compound	space group	system	theory	remark	formation enthalpy [eV]
Hf3Si3N8	No. 146	neutral Si vacancy, 28-atom cell, from the pure elements	DFT-r2SCAN	doubtful: it includes the strain energy of another functional's geometry	7.94
FeS (ferrous sulfide)	No. 129	neutral S vacancy, 32-atom cell, Fe-rich	PBE+D3(BJ)	-	3.02
KMgH3 (potassium magnesium hydride)	No. 221	neutral Mg vacancy, 40-atom cell, from the pure elements	MACE-MPA-0 (machine-learned potential)	-	3.25
TlGaSSe	No. 156	neutral S vacancy (next to 3 Tl), 32-atom cell, from the pure elements	PET-OMat-S+D3(BJ) (machine-learned potential)	-	1.26
InGa5P2As4	No. 6	neutral As vacancy (site 1 of 4), 24-atom cell, from the pure elements	PET-OMAD-S (machine-learned potential)	-	2.57
ordered In0.125Ga0.875As	No. 1	neutral Ga vacancy (site 7 of 7), 32-atom cell, from the pure elements	PBEsol+D3	doubtful: it includes the strain energy of another functional's geometry	2.89
Li2HfF6 (lithium hexafluorohafnate)	No. 162	neutral Li vacancy, 27-atom cell, from the pure elements	DFT-PBE	-	7.29
Ge3C	No. 187	neutral Ge vacancy (site 3 of 3), 32-atom cell, Ge-rich	LAK	doubtful: it includes the strain energy of another functional's geometry	-0.25
NiGa2S4 (nickel thiogallate)	No. 12	neutral S vacancy (4-fold site), 28-atom cell, from the pure elements	MACE-MPA-0 (machine-learned potential)	doubtful: it includes the strain energy of another functional's geometry	0.92
Cu2GeSe3	Cc	neutral Se vacancy (site 3 of 3), 36-atom cell, from the pure elements	DFT-PBE	-	1.38
TaSiC2	No. 156	neutral Si-on-Ta antisite (site 2 of 2), 32-atom cell, from the pure elements	DFT-PBE	-	0.57
Ga4Se3S	P3m1	neutral Se-on-S antisite, 32-atom cell, from the pure elements	r2SCAN+D3(BJ)	doubtful: it includes the strain energy of another functional's geometry	0.22
RuIrO4	No. 65	neutral O vacancy (next to 2 Ir and 1 Ru), under -1.5% of biaxial strain in the (100) plane ({110} on the underlying tetragonal axes), 24-atom cell, from the pure elements	SevenNet-l3i5 (machine-learned potential)	-	3.11
In4AlP4As	No. 8	neutral Al-on-In antisite (site 3 of 4), 30-atom cell, from the pure elements	DFT-PBEsol	-	-0.62
rock-salt vanadium monocarbide	No. 225	neutral H interstitial, 32-atom cell, C-rich	DFT-PBEsol	-	1.49
Ir2PtCuAl4	No. 6	neutral Cu-on-Pt antisite, 32-atom cell, from the pure elements	DFT-PBE	-	1.10
Ni3Al5	No. 12	neutral Ni vacancy (site 1 of 2), 32-atom cell, Al-rich	DFT-PBE	doubtful: it includes the strain energy of another functional's geometry	0.94
HfTaSe3Te	No. 6	neutral Se vacancy (site 5 of 6), 24-atom cell, from the pure elements	DFT-r2SCAN	doubtful: it includes the strain energy of another functional's geometry	2.93
Si (elemental silicon)	No. 166	neutral interstitial Si, under +1% of biaxial strain in the (111) plane, 32-atom cell, from the pure elements	CHGNet 0.3.0 (machine-learned potential)	-	1.86
Ba2CuO2Br	R-3m	neutral O vacancy, 24-atom cell, from the pure elements	WC	doubtful: it includes the strain energy of another functional's geometry	5.06
TiRuO4	No. 113	neutral Ru vacancy, 24-atom cell, from the pure elements	revTPSS	doubtful: it includes the strain energy of another functional's geometry	4.36
Co3NiSi8	I4/mmm	neutral Ni interstitial, 24-atom cell, from the pure elements	DFT-PBE	doubtful: it includes the strain energy of another functional's geometry	0.45
ordered In0.2Ga0.8As	No. 8	neutral As vacancy (site 2 of 5), 30-atom cell, from the pure elements	DFT-r2SCAN	doubtful: it includes the strain energy of another functional's geometry	3.77
cubic indium(III) arsenide	No. 216	neutral Li interstitial, 32-atom cell, In-rich	SevenNet-0+D3(BJ) (machine-learned potential)	-	-0.78
ordered Ge1.5Si1.5N4	No. 143	neutral N vacancy (site 3 of 8), 28-atom cell, from the pure elements	DFT-PBEsol	doubtful	5.61
HfNbCN	No. 160	neutral Hf vacancy, 28-atom cell, from the pure elements	DFT (LDA)	doubtful: it includes the strain energy of another functional's geometry	4.98
δ-hafnium mononitride	-	neutral Hf vacancy, 32-atom cell, N-rich	DFT-r2SCAN	doubtful	-2.19
Au2Pb	No. 227	neutral Au vacancy, 24-atom cell, Pb-rich	DFT-r2SCAN	-	0.56
ScAgSn	No. 157	neutral Sc-on-Sn antisite (next to 6 Ag and 3 Sc), 27-atom cell, from the pure elements	SevenNet-0 (machine-learned potential)	-	1.21
FeB-type TiSi	Pnma	neutral Si interstitial, 32-atom cell, Ti-rich	DFT (LDA)	doubtful: it includes the strain energy of another functional's geometry	4.71
Na2NbSbO6	R3	neutral Sb-on-Nb antisite, 40-atom cell, from the pure elements	MACE-MPA-0 (machine-learned potential)	-	3.58
HfTiZr2O8	No. 121	neutral interstitial Hf, 24-atom cell, from the pure elements	SCAN	doubtful: it includes the strain energy of another functional's geometry	2.72